{"formula": "gas-phase reaction Al(CH2CHCH2)(CH3)2 → AlH(CH3)2 + CH2CCH2", "xc": "CCSD(T)//PBE0-D3(BJ)", "remark": "the same calculation in ωB97M-V missed its lab check", "ΔH_rxn at 298 K [kJ/mol]": 168.9}
{"formula": "transfer of one hydrogen atom from adsorbed MoO(NH3) to the Mo/N-terminated β-Mo2N(001) surface to leave adsorbed MoO(NH2)", "xc": "rev-vdW-DF2", "stretched N-H bond length in the TS geometry (bond breaking) [Å]": 1.30, "magnitude of the imaginary vibrational wavenumber at the saddle point, slab kept rigid [cm⁻¹]": 1053, "net atomic Bader charges summed over the adsorbate in the transition state [e]": -0.53, "E_ZPE(TS) − E_ZPE(IS) [eV]": -0.17}
{"formula": "Si", "case": "aluminum in an interstitial position (Al_i), charge +1, no free-carrier scattering, 1e20 defects/cm³", "xc": "PBEsol (partly with r²SCAN force constants) + T-matrix and Boltzmann transport", "remark": "the same calculation in r2SCAN missed its lab check on dopants that give free carriers; from a small supercell, whose images affect the defect strongly", "lattice thermal conductivity at 300 K with defect scattering from force-constant changes only (defect mass neglected) [W/m-K]": 102}
{"formula": "a rearranged form of amorphous InGaZnO4 with OH, after replacing 5.2 OH per nm² by Br", "case": "1.16 nm² cell", "xc": "r²SCAN+rVV10", "remark": "a rebuilt layer, which a real surface needn't reach; from a provisional projection; one patch of a glass that a learned potential made", "mean ICOHP of the intact Ga–O back bonds before modification, for surface Ga bonded to 1 Br of the added atoms [eV]": -5.51, "ICOHP_avg,after of retained Ga–O back bonds for surface Ga coordinated by 1 added Br [eV]": -5.60}
{"formula": "conversion of adsorbed MoCl5 and adsorbed aluminum into adsorbed MoCl4 and adsorbed AlCl on Mo(321)", "xc": "r²SCAN+rVV10//rev-vdW-DF2", "remark": "the same calculation in rev-vdW-DF2 missed its lab check; the barrier may be far too high, as the path may not begin at the reactant's lowest pose", "activation barrier with respect to the separately adsorbed reactants [eV]": 0.96}
{"formula": "one Ag atom on free-standing monolayer 1H-MoS2 with a vacancy of one Mo and three of its S neighbours (cut from the upper face)", "xc": "RPBE on r²SCAN+rVV10 geometries", "remark": "the same calculation in r2SCAN+rVV10 missed its lab check", "maximum binding energy over all sites, relative to the free atom (positive = bound) [eV]": 1.48, "transition-state energy relative to the isolated atom, for passage through the sheet [eV]": -1.04, "energy of the lowest-energy site referenced to the adatom on the pristine sheet [eV]": -1.32, "transition-state energy of through-layer migration, adatom on the pristine layer as reference [eV]": -0.88}
{"formula": "freestanding (0001)-oriented film of wurtzite AlN (P63mc, 6 cation layers thick)", "case": "2×2 cell, with 3 × (F⁻ added on the positive face and H⁺ added on the negative face) per 33 Å² cell", "xc": "r²SCAN+rVV10", "remark": "not checked against measurements", "(d_1,2 − d_bulk)/d_bulk for cation planes numbered from the +P face [%]": 0.4, "(d_2,3 − d_bulk)/d_bulk for cation planes numbered from the +P face [%]": 0.5, "(d_3,4 − d_bulk)/d_bulk for cation planes numbered from the +P face [%]": 0.5, "(d_4,5 − d_bulk)/d_bulk for cation planes numbered from the +P face [%]": 0.5, "(d_5,6 − d_bulk)/d_bulk for cation planes numbered from the +P face [%]": 0.6}
{"formula": "splitting of a free OsBr2 molecule into neutral OsBr and Br fragments", "xc": "PBE0-D3(BJ)//ωB97X-D3(BJ)", "remark": "not checked against measurements; includes a large, rough spin-orbit shift", "bond dissociation energy (BDE) at 0 K [eV]": 3.58}
{"formula": "α-cristobalite SiO2(101) with 4.9 single silanols per nm²", "case": "O atom (in C6H19HfInN3O2; bonded to H and In; accepting an H bond from O) of the adsorbed product of the step In-O-H* + Hf(NMe2)4 → In-O-Hf(NMe2)3* + HNMe2 (earlier: InMe3 binds at O-H and loses Me as CH4, then H2O replaces the grafted group's Me with OH, releasing CH4 (twice)), coverage 0.61 per nm²", "xc": "r²SCAN+rVV10", "remark": "the product may have lower forms", "O–H bond length [Å]": 0.96, "O–In bond length [Å]": 2.03, "d(H···A) of the H-bond accepted from O [Å]": 1.77, "vertical distance above the highest heavy atom of the adsorbate-free surface [Å]": 1.7}
{"formula": "Ru2Al3", "sg": "I4/mmm", "case": "Cl trapped at a vacancy of Al, the lowest of the inequivalent Al sites, Cl next to 4 Ru and 5 Al", "xc": "r²SCAN+rVV10 on rescaled r²SCAN geometries", "remark": "not checked against measurements", "binding energy of interstitial chlorine to the vacancy excluding ZPE (positive for attraction) [eV]": 4.69, "vacancy trap binding energy for the chlorine interstitial (attraction positive, r2SCAN ZPVE included) [eV]": 4.70}
{"formula": "the gas-phase dissociative ionization e⁻ + RuCl2(CO)3 → RuCl2(CO)2 + CO⁺ + 2 e⁻", "xc": "r²SCAN-D4//ωB97X-D3(BJ)", "remark": "not checked against measurements", "thermochemical threshold at 0 K [eV]": 15.31}
{"formula": "amorphous SnO2", "case": "reaction Sn-O + HF → Sn-F + H-O of one molecule with one Sn-O bond, at one 2.05 Å bond picked as typical, with the attacked Sn bonded to 6 O, and the leaving O to 3 Sn at angles of 102° and 130° to the bond", "xc": "PBE0-D3(BJ) on r²SCAN+rVV10 geometries", "remark": "a learned potential made the glass; the molecule falls apart with no barrier; the attacked bond doesn't fully break", "calculated HOMO–LUMO gap of the product cell at Γ [eV]": 2.96}
{"formula": "H_O (one H on an O site) in amorphous In-Ga-Zn oxide with In:Ga:Zn = 3:1:1", "case": "mean over 3 sites with 2 In + 1 Ga + 1 Zn around the site, Fermi level at the conduction band minimum, against ½O2 and ½H2", "xc": "HSE", "remark": "a learned potential made the glass; not checked against measurements", "formation energy at charge +1 [eV]": 2.51}
{"formula": "zinc–indium neutral-atom pair in isolation", "case": "lowest electronic state found", "xc": "scalar-relativistic r²SCAN", "highest occupied molecular orbital (HOMO) energy at r = 1.3 Å [eV]": -5.16, "highest occupied molecular orbital (HOMO) energy at r = 1.4 Å [eV]": -4.95, "highest occupied molecular orbital (HOMO) energy at r = 1.5 Å [eV]": -4.77, "highest occupied molecular orbital (HOMO) energy at r = 1.6 Å [eV]": -4.53, "highest occupied molecular orbital (HOMO) energy at r = 1.8 Å [eV]": -4.23, "highest occupied molecular orbital (HOMO) energy at r = 2 Å [eV]": -3.99}
{"formula": "amorphous In-Ga oxide (In:Ga = 2:1)", "case": "H atom (neighbours In at 1.85 Å (which has 5 O); nearest O at 2.54 and 2.59 Å) at interstitial H (charge -1; as H on metal; nearest metals In at 1.9 Å, Ga at 2.4 Å, In at 2.6 Å, Ga at 2.9 Å and In at 3.0 Å)", "xc": "LAK on r²SCAN geometries", "remark": "such values missed their lab check, which had only other elements; a learned potential made the glass; usually not the lowest form at this charge", "²H NMR quadrupolar coupling parameter C_Q [MHz]": 0.045, "quadrupolar asymmetry": 0.16}
{"formula": "Si-O bond breaking by F⁻(aq) in SiO2 modeled as a SiF3-OSi(OSiH3)3 cluster", "case": "3 further explicit waters, etchant at 1 mol/L, associative path", "xc": "PBE0-D3(BJ)/SMD//B3LYP-D4", "remark": "this method missed its lab check; the change with temperature is unreliable", "log₁₀(k_TST/s⁻¹) per bond (80 °C, [etchant] = 1 M)": 5.3}
{"formula": "Ru", "sg": "P63/mmc, #194", "case": "unsupported 1.07-nm-thick nanosheet with (0001) faces, made, 5 atomic layers, with 7.9 Cl atoms/nm² adsorbed in an ordered layer on the top face, 300 K, current along [11-20], by projection on atomic spheres", "xc": "r²SCAN", "remark": "the adsorbed atoms are so close that they probably repel and overlap", "ballistic conductance projected onto the Cl adsorbate, normalized to the total [%]": 1.7, "proportion of the total ballistic conductance G_bal in atomic plane 1, counting from the top [%]": 23.8, "proportion of the total ballistic conductance G_bal in atomic plane 2, counting from the top [%]": 14.8, "proportion of the total ballistic conductance G_bal in atomic plane 3, counting from the top [%]": 16.4, "proportion of the total ballistic conductance G_bal in atomic plane 4, counting from the top [%]": 18.4, "proportion of the total ballistic conductance G_bal in atomic plane 5, counting from the top [%]": 24.9}
{"formula": "gas-phase reaction SiH3CH3 → SiH2CH3 + H", "xc": "rev-vdW-DF2//PBE0-D3(BJ)", "remark": "not checked against measurements", "ΔH_rxn at 298 K [kJ/mol]": 378.7}
{"formula": "NO adsorbed on bare anatase TiO2(101)", "case": "coverage 0.86 per nm², intact", "xc": "r²SCAN+rVV10", "Bader charge on the adsorbate (net, positive for electron loss) [e]": 0.03, "vacuum level shift ΔE_vac due to adsorption [eV]": -0.25, "absolute value of the Hirshfeld magnetic moment on the adsorbate [μB]": 0.91}
{"formula": "a free-standing (-101) film of 8 cation layers cut from monoclinic (P21/c) HfO2", "case": "with 5 H2O taken up on each face per 35 Å² cell", "xc": "r²SCAN+rVV10", "remark": "not checked against measurements; some molecules are loosely bound and turn easily; sensitive to the arrangement of H; the k-mesh can miss a band edge", "ionisation energy I measured to the upper of the slab's two vacuum levels [eV]": 6.10, "IP (surface with the lower vacuum level) [eV]": 5.99, "electron affinity χ on the side with the higher vacuum level [eV]": 1.45, "E_EA on the low-vacuum-level side of the slab [eV]": 1.34, "calculated band-gap energy (counting any surface states) [eV]": 4.65}
{"formula": "trifluoroacetylacetone (enol) adsorbed on Si0.5Ge0.5(100)-(2×1), with one H on each dimer atom", "case": "coverage 0.82 per nm², intact", "xc": "r²SCAN+rVV10", "remark": "one random arrangement of the alloy; at best metastable, as a reacted form is lower in r2SCAN+rVV10", "shortest nonbonded H···Ge distance between adsorbate H and surface Ge [Å]": 3.04}
{"formula": "N on O's site in amorphous In-Ga-Zn oxide (In:Ga:Zn = 5:1:3)", "case": "at an O site originally bonded to In at 2.07 Å, Zn at 2.15 Å, In at 2.23 Å, In at 2.34 Å", "xc": "HSE", "remark": "a learned potential made the glass; not checked against measurements, and a related check on crystals missed; a single hole may be bound too weakly; one site in one model; may include the glass's own relaxation", "donor level (+/0) below E_c [eV]": 0.70, "acceptor level (0/-) below E_c [eV]": 0.13, "donor level (+/0) above E_v [eV]": 1.53, "acceptor level (0/-) above E_v [eV]": 2.10}
{"formula": "the gas-phase reaction RuCpEt(CO)2 → RuEt(CO)2 + Cp", "xc": "r²SCAN-D4//PBE0-D3(BJ)", "remark": "not checked against measurements", "reaction enthalpy for bond cleavage at 298 K [kJ/mol]": 356.9}
{"formula": "N on O's site in amorphous In-Ga-Zn oxide (In:Ga:Zn = 3:2:1)", "case": "at an O site originally bonded to Ga at 1.98 Å, Ga at 2.11 Å, In at 2.12 Å, In at 2.19 Å, Fermi level at the conduction band minimum, against ½N2 and ½O2", "xc": "HISS", "remark": "a learned potential made the glass; not checked against measurements, and a related check on crystals missed; a single hole may be bound too weakly; one site in one model", "formation energy at charge 0 [eV]": 4.96}